{"formula": "Al2Se5", "sg": "I4/m, no. 87", "xc": "r2SCAN+rVV10", "calculated direct band gap [eV]": 2.12}
{"formula": "chromium tetrafluoride", "sg": "C2/c, no. 15", "xc": "DFT-HSE06", "calculated direct band gap [eV]": 3.30}
{"formula": "RbK2ScV2O8", "sg": "P-3m1", "xc": "DFT-HSE06", "calculated direct band gap [eV]": 4.81, "calculated band gap with SOC [eV]": 4.71}
{"formula": "ABW-type LiZnPO4·H2O", "xc": "DFT-HSE06", "calculated direct band gap [eV]": 6.31, "calculated band gap with SOC [eV]": 6.22}
{"formula": "Na5InGe2", "sg": "P21/m", "xc": "DFT-r2SCAN", "calculated direct band gap [eV]": 0.61}
{"formula": "TlPbYCl6", "sg": "P-31c, no. 163", "xc": "DFT-HSE06", "calculated direct band gap [eV]": 4.98, "calculated band gap with SOC [eV]": 4.22, "calculated lowest direct energy gap with spin–orbit effects [eV]": 4.24}
{"formula": "Rb2RhCl2F4", "sg": "I4/mmm, no. 139", "xc": "DFT-HSE06", "calculated direct band gap [eV]": 1.98}
{"formula": "C20H6F12O12S4", "sg": "P-1, no. 2", "xc": "DFT-HSE06", "calculated direct band gap [eV]": 3.10, "calculated band gap with SOC [eV]": 3.10}
{"formula": "scheelite-type KOsO4", "xc": "DFT-r2SCAN", "calculated direct band gap [eV]": 0.67, "calculated band gap with SOC [eV]": 0.50}
{"formula": "Bi2SbS4I", "sg": "C2/m", "xc": "DFT-HSE06", "calculated direct band gap [eV]": 1.20, "calculated band gap with SOC [eV]": 0.43, "calculated lowest direct energy gap with spin–orbit effects [eV]": 0.80}
{"formula": "D-type holmium(III) sulfide", "xc": "DFT-HSE06", "remark": "4f levels left out", "calculated direct band gap [eV]": 2.30, "experiment": "band gap 2.58 eV (monoclinic)"}
{"formula": "KLi2SbCl6", "sg": "R-3, no. 148", "xc": "DFT-HSE06", "calculated direct band gap [eV]": 4.20, "calculated band gap with SOC [eV]": 4.04, "calculated lowest direct energy gap with spin–orbit effects [eV]": 4.06}
{"formula": "PbSb2Te4", "sg": "R-3m, no. 166", "xc": "DFT-HSE06", "calculated direct band gap [eV]": 0.61, "calculated band gap with SOC [eV]": 0.09, "calculated lowest direct energy gap with spin–orbit effects [eV]": 0.09}
{"formula": "CsSbTeO6", "sg": "P312, no. 149", "xc": "DFT-HSE06", "calculated direct band gap [eV]": 4.72, "calculated band gap with SOC [eV]": 4.50, "calculated lowest direct energy gap with spin–orbit effects [eV]": 4.71}
{"formula": "Ca3La2N4", "sg": "C2/m, no. 12", "xc": "DFT-r2SCAN", "calculated direct band gap [eV]": 0.23}
{"formula": "C12H19BO4", "sg": "P-1", "xc": "DFT-HSE06", "calculated direct band gap [eV]": 4.48, "calculated band gap with SOC [eV]": 4.48}
{"formula": "AgWCl6", "sg": "P-1, no. 2", "xc": "DFT-HSE06", "calculated direct band gap [eV]": 0.86}
{"formula": "Cs2SeCl6", "sg": "Fm-3m", "xc": "GW (G0W0 from r2SCAN)", "calculated direct band gap [eV]": 4.55, "QP renormalization factor Z_VBM": 0.77, "QP weight at the CBM": 0.80, "calculated band gap with SOC [eV]": 4.28, "calculated lowest direct energy gap with spin–orbit effects [eV]": 4.53}
{"formula": "BiSF", "sg": "Pnma, no. 62", "xc": "DFT-HSE06", "calculated direct band gap [eV]": 2.80, "calculated band gap with SOC [eV]": 2.18, "calculated lowest direct energy gap with spin–orbit effects [eV]": 2.29}
{"formula": "Cs3PdS2", "sg": "R-3c, no. 167", "xc": "DFT-HSE06", "calculated direct band gap [eV]": 1.21}
{"formula": "Cs2SnTeS2", "sg": "C2/m", "xc": "r2SCAN+rVV10", "calculated direct band gap [eV]": 2.15, "calculated band gap with SOC [eV]": 1.95}
{"formula": "BaCl2F8", "sg": "I-4, no. 82", "xc": "DFT-HSE06", "calculated direct band gap [eV]": 5.52, "calculated band gap with SOC [eV]": 5.49}
{"formula": "CdCo2F6", "sg": "P-31m", "xc": "DFT-HSE06", "calculated direct band gap [eV]": 3.99}
{"formula": "C4H10BClN2O", "sg": "P-1", "xc": "DFT-HSE06", "calculated direct band gap [eV]": 6.97, "calculated band gap with SOC [eV]": 6.86}
{"formula": "PtSe2Br2", "sg": "C2/m, no. 12", "xc": "r2SCAN+rVV10", "calculated direct band gap [eV]": 1.04, "calculated band gap with SOC [eV]": 0.95}
{"formula": "Sm2PdO4", "sg": "Cmce, no. 64", "xc": "DFT-HSE06", "remark": "4f levels left out", "calculated direct band gap [eV]": 1.77}
{"formula": "Nb2FePdSn2", "sg": "I-42d, no. 122", "xc": "DFT-HSE06", "calculated direct band gap [eV]": 1.19, "calculated band gap with SOC [eV]": 0.81, "calculated lowest direct energy gap with spin–orbit effects [eV]": 1.18}
{"formula": "NaPb2LaS4", "sg": "I4/mmm, no. 139", "xc": "DFT-HSE06", "calculated direct band gap [eV]": 1.37, "calculated band gap with SOC [eV]": 0.64, "calculated lowest direct energy gap with spin–orbit effects [eV]": 0.64}
{"formula": "Na2MgZrSe4", "sg": "P2/m, no. 10", "xc": "DFT-r2SCAN", "calculated direct band gap [eV]": 1.04}
{"formula": "LiMnP", "sg": "P4/nmm, no. 129", "xc": "DFT-HSE06", "calculated direct band gap [eV]": 1.84}
{"formula": "Sr10Al2ClF25", "sg": "Fd-3m, no. 227", "xc": "DFT-HSE06", "calculated direct band gap [eV]": 8.31, "calculated band gap with SOC [eV]": 8.27}
{"formula": "zirconium pyrophosphate", "sg": "Pa-3, no. 205", "xc": "DFT-HSE06", "calculated direct band gap [eV]": 6.57, "calculated band gap with SOC [eV]": 6.49}